Formula; Space group; Method; E_form [eV per atom]
B6CeFe2; Immm, no. 71; r2SCAN; -0.47